Compound	Case	Functional	Remark	per-cell infrared absorption intensity for light polarized normal to the surface [km/mol]
α-quartz SiO2(0001) with a geminal silanol density of 9.7 nm⁻²	band of the O-H stretch of hydrogen-bonded OH bonded to Si (the lower in wavenumber of 2 such; one mode per cell) at the reacting site after the step O-H* + SiMe3(NMe2) → O-SiMe3* + HNMe2, 1.4 nm² per periodic cell	r2SCAN+rVV10	not checked against measurements; the product may have lower forms	6.6